Simulation summary

Task: estimate the ωB97M-V//ωB97X-D3(BJ) result for the dissociation of gas-phase RuClBr2⁺ into RuBr2⁺ and Cl (remark: not checked against measurements; a ground state's spin is unsure).
Answer: D(0 K) 2.38 eV

Q: What does ωB97M-V//ωB97X-D3(BJ) give for the unimolecular decomposition of the isolated Ir(CO)2(NO) cation to Ir(CO)2 + NO⁺ (remark: not checked against measurements)?
A: The D(0 K) is 2.66 eV.